crystal	space group	functional	calculated energy gap [eV]
RbKS	Pnma, #62	HSE06	3.41
Ra2Ir	Fm-3m, #225	r2SCAN+rVV10	0.00
Eu2O2(CO3)	C2	r2SCAN	0.00
AgGeIO6	P312	HSE06	1.74